Simulation summary

Zr2NiAl8 (P4/mmm) | DFT-r2SCAN | volume per atom: 16.4 Å^3/atom
La2Pd2O7 (Fd-3m) | DFT-r2SCAN | B0: 178 GPa